Simulation summary

According to GW (G0W0 from PBE), sinoite (Si2N2O) has a computed bandgap energy of 7.09 eV.
According to DFT-r2SCAN, tetragonal Mn2GaAlGe2 in P4mm, tetragonal (remark: doubtful: it includes the strain energy of another functional's geometry) has an E_f of -0.14 eV per atom.
According to DFT-PBEsol, trigonal InAl2Sb2As in P3m1, trigonal (remark: doubtful: the gap is so narrow that the bands may be inverted) has a direction-averaged hole mass mh (harmonic mean) of 0.085 m0.
According to SevenNet-l3i5 (machine-learned potential), trigonal LaLuO2S in P3m1, trigonal (-1.5% (0001) biaxial strain) has a cell volume per atom of 21.2 Å³/atom.
At the PBE+U level, monoclinic K2Na4Mn3O6 in C2/c, monoclinic shows a cell volume per atom of 15.7 Å³/atom.
According to DFT-PBEsol, rhombohedral CdSnN2 in R3m, rhombohedral has a cell volume per atom of 15.7 Å³/atom.
According to DFT-PBEsol, a two-dimensional (2D) nanosheet of Sn2SeTe (under an in-plane biaxial strain of +3%) has an E_strain of 18.85 meV/atom and an average in-plane stress (tensile positive) of 1.970 N/m.
At the DFT-PBEsol level, rhombohedral Fe2Co2Pd in R3m, rhombohedral shows a highest spin moment of any atom of 2.678 Bohr magnetons.
According to DFT-PBE, rhombohedral BaHfO2F2 in R3m, rhombohedral has a computed bandgap energy of 4.65 eV.
At the DFT-PBEsol level, Cs2GeCl3I3 in R3m (remark: doubtful: the gap is so narrow that the bands may be inverted) shows an effective mass of electrons of 0.18 m0.
At the PET-OMAD-S (machine-learned potential) level, orthorhombic W2Ag in Fmmm, orthorhombic shows an E_f of 0.38 eV per atom.
At the DFT-PBEsol level, thorutite (ThTi2O6) (+1% uniaxial deformation along [001]) (remark: doubtful) shows an effective mass of electrons of 1.67 m0.
According to vdW-DF-cx, AlB2-type ScZn2 (3 GPa) has a computed bandgap energy of 0.00 eV.
According to DFT (LDA), monoclinic Fe5Co3B4 in Cm, monoclinic ((010) biaxial strain, ε∥ = -2.4%, ε⊥ = 0) has a spin polarisation near the Fermi level of -12.96 %, a highest spin moment of any atom of 1.444 Bohr magnetons, an E_strain of 23.88 meV/atom and an average in-plane stress (tensile positive) of -20.14 GPa.
According to DFT-PBE, PbGe in F-43m has an electronic density of states near the Fermi level (within about 0.2 eV) of 0.201 states/eV per atom and a mean Fermi velocity ⟨vF⟩ of 7.884 10⁵ m/s.
According to MACE-MPA-0 (machine-learned potential), rhombohedral Li2TaSbO6 in R-3, rhombohedral has a cell volume per atom of 10.9 Å³/atom.